## Zr$_{2}$Hf$_{2}$Ge$_{3}$ [#12]
r²SCAN-L results
electronic density of states near the Fermi level (within about 0.2 eV): 0.498 states/eV per atom

## TiMo$_{2}$Se$_{6}$ [#156], +5.4% shear strain between [1-100] and [11-20]
r²SCAN+D3(BJ) results
electronic density of states near the Fermi level (within about 0.2 eV): 0.130 states/eV per atom
E(ε) − E(0): 10.85 meV atom⁻¹
shear stress τ: 3.113 GPa

## Ni3Si [Fm-3m]
PBEsol results
electronic density of states near the Fermi level (within about 0.2 eV): 0.660 states/eV per atom
⟨v$_{F}$⟩: 4.547 10⁵ m/s

## Ba$_{2}$IrZnS$_{6}$ [#225]
PBEsol+SOC results
electronic density of states near the Fermi level (within about 0.2 eV): 1.103 states/eV per atom

## CoNi$_{4}$Al$_{5}$ [#156], -3.6% biaxial strain in the (0001) plane
PBEsol results
electronic density of states near the Fermi level (within about 0.2 eV): 0.718 states/eV per atom
spin polarization near the Fermi level: -21.52 %
highest spin moment of any atom: 1.101 μB
E(ε) − E(0): 30.08 meV atom⁻¹
avg. in-plane stress (+ = tension): -11.37 GPa

## Pt$_{5}$Ag$_{3}$ [#38], +0.5% biaxial strain in the (001) plane
r2SCAN results
electronic density of states near the Fermi level (within about 0.2 eV): 0.762 states/eV per atom
E(ε) − E(0): 0.754 meV atom⁻¹
avg. in-plane stress (+ = tension): 1.492 GPa

## Ge$_{3}$S$_{2}$Te$_{4}$ [#156], at 3 GPa
HSE06 results
electronic density of states near the Fermi level (within about 0.2 eV): 0.444 states/eV per atom

## MoCd$_{6}$ [#225]
LDA results
remark: doubtful
electronic density of states near the Fermi level (within about 0.2 eV): 0.689 states/eV per atom
highest spin moment of any atom: 0.000 μB

## NiZn$_{7}$ [#225], -3.6% biaxial strain in the (111) plane
r²SCAN-L results
electronic density of states near the Fermi level (within about 0.2 eV): 0.290 states/eV per atom

## Sc4SnSiS2 [I-4m2]
HSE06 results
electronic density of states near the Fermi level (within about 0.2 eV): 0.142 states/eV per atom

## Ta$_{2}$MoOs [#225], +4.5% biaxial strain in the (111) plane
PBEsol results
electronic density of states near the Fermi level (within about 0.2 eV): 0.255 states/eV per atom
⟨v$_{F}$⟩: 4.570 10⁵ m/s
E(ε) − E(0): 86.45 meV atom⁻¹
avg. in-plane stress (+ = tension): 18.63 GPa

## L21 Ni$_{2}$CuSn, -3% biaxial strain in the (111) plane, other dimensions held
PBEsol results
electronic density of states near the Fermi level (within about 0.2 eV): 0.496 states/eV per atom
⟨v$_{F}$⟩: 6.575 10⁵ m/s
E(ε) − E(0): 32.39 meV atom⁻¹
avg. in-plane stress (+ = tension): -14.66 GPa

## Sn$_{2}$ZrS$_{3}$Te$_{3}$ [#156]
LDA results
electronic density of states near the Fermi level (within about 0.2 eV): 0.269 states/eV per atom

## NiVGe [#139]
WC results
electronic density of states near the Fermi level (within about 0.2 eV): 0.995 states/eV per atom

## LaLuSbBi [#160]
LDA results
electronic density of states near the Fermi level (within about 0.2 eV): 0.162 states/eV per atom
⟨v$_{F}$⟩: 5.642 10⁵ m/s

## Nb$_{2}$Pd [#69]
HISS results
electronic density of states near the Fermi level (within about 0.2 eV): 0.547 states/eV per atom
⟨v$_{F}$⟩: 6.205 10⁵ m/s
G$_{Hill}$: 65.93 GPa
VRH Young's modulus: 178.3 GPa
Poisson's ratio from the Hill-averaged bulk and shear moduli: 0.352
isotropic aggregate V$_{P}$: 5.444 km/s